Simulation summary

SrZn2 (#194), Cd incorporated on the Zn sublattice (6-fold site), substituted fraction x = 1/24 by BEEF-vdW => DOS near EF (about ±0.4 eV) 0.544 states/eV per atom